Computed values

r²SCAN+rVV10 gives the rubidium yttrium gold telluride RbYAuTe3 (No. 63) an unscreened Drude plasma energy of 2.14 eV, a lowest of the three principal unscreened plasma energies of 0.36 eV, a lowest-energy plasmon of 12.78 eV, a solar absorptance at zero transmittance of 70 %, a visible light transmittance of a 10 nm film of 79 % and a width of the hyperbolic region of 0.44 eV.

r2SCAN meta-GGA gives the Zr-V-Ru compound ZrVRu (No. 74) an unscreened Drude plasma energy of 4.00 eV, a lowest of the three principal unscreened plasma energies of 3.78 eV, a lowest-energy plasmon of 10.34 eV, a solar absorptance at zero transmittance of 37 %, a visible light transmittance of a 10 nm film of 13 % and a width of the hyperbolic region of 0.00 eV.

r2SCAN meta-GGA gives CoRh3Zn2 (P4/mmm) an unscreened Drude plasma energy of 5.41 eV, a lowest of the three principal unscreened plasma energies of 4.80 eV, a lowest-energy plasmon of 18.37 eV, a plasmonic figure of merit −ε′/ε″ at 633 nm of 0.20, a solar absorptance at zero transmittance of 36 % and a visible light transmittance of a 10 nm film of 20 %.

r2SCAN meta-GGA gives the Ca-Ir-Ga compound Ca8Ir2Ga (No. 12) an unscreened Drude plasma energy of 2.42 eV, a lowest of the three principal unscreened plasma energies of 2.32 eV, a lowest-energy plasmon of 10.31 eV, a plasmonic figure of merit −ε′/ε″ at 633 nm of 0.35, a solar absorptance at zero transmittance of 45 % and a visible light transmittance of a 10 nm film of 37 %.

r2SCAN meta-GGA gives Ca2Pt4Sn3Sb (P-4m2) an unscreened Drude plasma energy of 4.55 eV, a lowest of the three principal unscreened plasma energies of 2.17 eV, a lowest-energy plasmon of 11.94 eV, a plasmonic figure of merit −ε′/ε″ at 633 nm of 0.58, a solar absorptance at zero transmittance of 36 % and a visible light transmittance of a 10 nm film of 37 %.

r2SCAN meta-GGA predicts that the strontium gold germanide Sr3Au4Ge4 (No. 71) has an unscreened Drude plasma energy of 3.69 eV, a lowest of the three principal unscreened plasma energies of 2.44 eV, a lowest-energy plasmon of 12.33 eV, a plasmonic figure of merit −ε′/ε″ at 633 nm of 0.67, a solar absorptance at zero transmittance of 40 % and a visible light transmittance of a 10 nm film of 39 %.

r2SCAN meta-GGA gives the Mg-Rh-Ir compound MgRh3Ir2 (No. 12) an unscreened Drude plasma energy of 5.21 eV, a lowest of the three principal unscreened plasma energies of 3.03 eV, a plasmonic figure of merit −ε′/ε″ at 633 nm of 0.56, a solar absorptance at zero transmittance of 25 %, a visible light transmittance of a 10 nm film of 12 % and a width of the hyperbolic region of 0.00 eV.

r2SCAN meta-GGA predicts that the Ta-Fe-Ni compound Ta2FeNi9 (No. 123) has an unscreened Drude plasma energy of 2.51 eV, a lowest of the three principal unscreened plasma energies of 2.01 eV, a lowest-energy plasmon of 16.38 eV, a solar absorptance at zero transmittance of 38 %, a visible light transmittance of a 10 nm film of 11 % and a width of the hyperbolic region of 0.00 eV.

r2SCAN meta-GGA predicts that the La-Nb-Ir compound LaNb2Ir2 (No. 139) has an unscreened Drude plasma energy of 4.58 eV, a lowest of the three principal unscreened plasma energies of 3.55 eV, a lowest-energy plasmon of 13.23 eV, a solar absorptance at zero transmittance of 46 %, a visible light transmittance of a 10 nm film of 20 % and a width of the hyperbolic region of 0.00 eV.

r2SCAN meta-GGA predicts that ZrNi4B (P6/mmm) has an unscreened Drude plasma energy of 3.81 eV, a lowest of the three principal unscreened plasma energies of 3.22 eV, a lowest-energy plasmon of 9.08 eV, a plasmonic figure of merit −ε′/ε″ at 633 nm of 0.34, a solar absorptance at zero transmittance of 34 % and a visible light transmittance of a 10 nm film of 21 %.

r2SCAN meta-GGA gives the Mg-Ag-Ga compound MgAg6Ga (No. 123) an unscreened Drude plasma energy of 7.42 eV, a lowest of the three principal unscreened plasma energies of 7.32 eV, a plasmonic figure of merit −ε′/ε″ at 633 nm of 2.1, a solar absorptance at zero transmittance of 17 %, a visible light transmittance of a 10 nm film of 37 % and a width of the hyperbolic region of 0.00 eV.

r2SCAN meta-GGA gives the Mg-Pd-Zn compound Mg5Pd6Zn (No. 71) an unscreened Drude plasma energy of 6.94 eV, a lowest of the three principal unscreened plasma energies of 6.44 eV, a lowest-energy plasmon of 12.56 eV, a plasmonic figure of merit −ε′/ε″ at 633 nm of 1.1, a solar absorptance at zero transmittance of 25 % and a visible light transmittance of a 10 nm film of 43 %.

r2SCAN meta-GGA gives the Cr-Pd-Pt compound CrPd3Pt4 (No. 139) an unscreened Drude plasma energy of 5.31 eV, a lowest of the three principal unscreened plasma energies of 4.27 eV, a plasmonic figure of merit −ε′/ε″ at 633 nm of 0.72, a solar absorptance at zero transmittance of 25 %, a visible light transmittance of a 10 nm film of 17 % and a width of the hyperbolic region of 0.00 eV.

r2SCAN meta-GGA predicts that the yttrium nickel germanide Y2Ni3Ge4 (No. 64) has an unscreened Drude plasma energy of 3.20 eV, a lowest of the three principal unscreened plasma energies of 3.12 eV, a lowest-energy plasmon of 16.83 eV, a plasmonic figure of merit −ε′/ε″ at 633 nm of 0.15, a solar absorptance at zero transmittance of 43 % and a visible light transmittance of a 10 nm film of 28 %.

r2SCAN meta-GGA gives the yttrium rhodium boride YRh2B (No. 180) an unscreened Drude plasma energy of 2.65 eV, a lowest of the three principal unscreened plasma energies of 2.44 eV, a lowest-energy plasmon of 11.27 eV, a solar absorptance at zero transmittance of 46 %, a visible light transmittance of a 10 nm film of 25 % and a width of the hyperbolic region of 0.00 eV.

r2SCAN meta-GGA gives La3Pt2Ga4 (C2/m) an unscreened Drude plasma energy of 3.06 eV, a lowest of the three principal unscreened plasma energies of 2.07 eV, a lowest-energy plasmon of 12.84 eV, a plasmonic figure of merit −ε′/ε″ at 633 nm of 0.24, a solar absorptance at zero transmittance of 42 % and a visible light transmittance of a 10 nm film of 30 %.